Computed values

When Ir3RuSc4 (I4/mmm, no. 139) is calculated with r²SCAN+rVV10, the density of states within about 0.2 eV of the Fermi energy is 0.296 states/eV per atom.